First-principles data

We ran MS2 on the V-Mo compound VMo2 (I4/mmm) and found that its density of states within about 0.2 eV of the Fermi level is 0.515 states/eV per atom and its mean Fermi velocity is 6.828 10⁵ m/s.